First-principles data

[HSE06 at r2SCAN's lattice] elemental silicon, defect pair of selenium at a substitutional site and an oxygen interstitial, charge +1, Cs symmetry: O–Si separation averaged over 2 neighbours of the defect's oxygen atom (64-site supercell, single-k-point sampling) = 1.611 angstrom
[LAK on r2SCAN geometries] a-InGaZnO (In:Ga:Zn = 1:3:6), O atom (bonded to 1 Ga and 3 Zn at 1.87 to 2.25 Å), defect-free, quenched sample 2 (remark: such values missed their lab check; a learned potential made the glass): ¹⁷O C_Q = 3.25 MHz
[ωB97M-V//ωB97X-D3(BJ)] the gas-phase dissociative electron attachment e⁻ + BF3(NCMe) → BF2(NCMe)⁻ + F, NCMe: acetonitrile (remark: not checked against measurements): 0 K thermochemical limit for the reaction = 4.79 eV
[rev-vdW-DF2] BH2OC(CH3)(CHC(CH3)(O))* → acac* + BH2* on Ni(111), acac: acetylacetonate (remark: not checked against measurements): reaction energy for separately adsorbed reactants and products = 0.32 eV
[PBEsol] t-phase (P42/nmc) Hf0.5Zr0.5O2 with Si dopants on 6.25% of cation sites and non-charge-compensating vacancies on 3.12% of O sites, stress-free, one quasi-random Hf15Zr15Si2O62 cell (remark: not checked against measurements; the tetragonal cell is distorted, and is tetragonal only on average): theoretical energy gap (counting any defect levels) = 0.9 eV
[r2SCAN ΔSCF on HSE06+D3(BJ) geometries] h-BN on monolayer WSe2, N atom (bonded to 3 B at 1.44 Å; 5.1 Å into the h-BN from the interface) in a stack (remark: atoms' shifts narrowly missed their lab check; one small model of the interface): core-level N 1s binding-energy shift (relative to the mean line inside the h-BN) = 0.00 eV
[r2SCAN] a-InGaZnO (In:Ga:Zn = 5:1:3), Ga atom (bonded to 4 O; 3.81 Å from the defect) at an O vacancy (charge 0; the missing O was bonded to 3 In and 1 Zn; nearest metals Zn at 1.6 Å, In at 2.0 Å, In at 2.2 Å, In at 2.4 Å and In at 3.6 Å) (remark: not checked against measurements; a learned potential made the glass; it may ionize in a larger cell; with the core hole its sign may differ): initial-state Ga 1s core-level binding energy shift relative to the Ga average in the defect-free film = 0.47 eV, Ga 1s BE shift (initial state only, same atom, defective minus pristine) = 0.16 eV
[CCSD(T)//ωB97X-D3(BJ)] O2CH⁻ formation via the gas-phase ion-pair process Li(O2CH) + e → O2CH⁻ + Li⁺ + e (remark: not checked against measurements): 0 K thermochemical limit for the reaction = 7.27 eV
[ωB97X-D3(BJ)] gaseous Ir(CO)3(NO)⁺, doublet, cation of: tricarbonyl(nitrosyl)iridium: E_ZPE = 0.875 eV
[r2SCAN] 2H-WS2 in P63/mmc, C on S's site next to interstitial H, 2H polytype, at the measured lattice, charge -1, C3v symmetry, atom: the defect's C, with 1 H and 3 W as neighbours: largest eigenvalue of the on-site force-constant matrix (all other atoms held fixed) = 50.6 eV/Å², on-site IFC (intermediate axis, other atoms fixed) = 16.3 eV/Å², smallest eigenvalue of the on-site force-constant matrix with all other atoms held fixed = 16.1 eV/Å²
[optB88-vdW//r2SCAN+rVV10] OH-terminated amorphous Ta2O5 (4.7 OH nm⁻²), reaction Ru(tmm)(CO)3 → Ru(tmm)(CO)2* + CO (Ru(tmm)(CO)3 = tricarbonyl(trimethylenemethane)ruthenium) at a full inhibitor layer of acetylacetone (enol) (bound by Hacac + OH* → C5H7O2* + H2O; 3.1 per nm²), 1.27 nm² cell (remark: not checked against measurements; one patch of a glass that a learned potential made; the slab has a lower form): reaction energy from the separated reactants to the adsorbed products = 0.59 eV, reaction energy to the fully separated products, referenced to the separated reactants = 0.68 eV
[r2SCAN+rVV10] methylated amorphous SiO2 (a model of SiOCH), with 2.8 Si-CH3 and 1.4 OH per nm², carrying the product of O-H* + MoOCl4 → O-MoOCl3* + HCl, reaction MoOCl3* + H2 → MoHCl3(OH)*, 1.45 nm² cell (remark: one patch of a glass that a learned potential made; the reference surface relaxed to a lower form; the slab may have a lower form): d_TS(H–O) of the bond formed in the reaction = 1.17 angstrom, d_TS(Mo–H) of the bond formed in the reaction = 1.84 angstrom, transition-state distance of the cleaved H-H bond = 1.18 angstrom, TS imaginary frequency (lower bound) = 1422 cm^-1
[r2SCAN+rVV10] adsorbate-free GaAs(001)-β2(2×4), reaction Ga(C2H5)3(g) → Ga(C2H5)2* + C2H5* (dissociative adsorption; Ga(C2H5)2 goes to the As atom and C2H5 to the Ga atom) at a threefold atom at the trench's edge and the dimer atom that it bears (bare Ga and bare As), 2.55 nm² cell: formed Ga-As bond length in the final state (FS) = 2.43 angstrom, formed C-Ga bond length in the final state (FS) = 1.98 angstrom
[r2SCAN+rVV10//rev-vdW-DF2] CN-covered Co(0001), 0.85 nm² cell (remark: not checked against measurements; the surface itself rearranges; its magnetic state may differ from rev-vdW-DF2's): average formation energy per adsorbate at a coverage of 5.9 nm⁻², relative to gas-phase CH4, NH3 and H2 = 2.29 eV, average formation energy per adsorbate at a coverage of 7.1 nm⁻², relative to gas-phase CH4, NH3 and H2 = 2.45 eV
[r2SCAN] C2/m β-Ga2O3 with 8.33% Zr-for-Ga substitution (3.2×10²¹ dopants per cm³), periodic array of neutral dopants, site beside 6 O, at the undoped r2SCAN lattice (remark: not checked against measurements): spin-orbit correction to the Fermi energy measured from the conduction band minimum of the undoped host with rigid bands at the same electron density = 0.000 eV
[ωB97M-V/SMD//B3LYP-D4] Si-O cleavage by aqueous HF/H3PO4 in a SiF3-OSiH3 cluster representing SiO2, 3 further explicit waters, etchant at 1 mol/L, its parts already together, associative path (remark: this method missed its lab check; in ωB97M-V/SMD it lies below a neighboring minimum, so is no barrier from that side): ΔG(separated reactants → TS3) at 25 °C with 2 H transfers in TS3 = 8.1 kJ/mol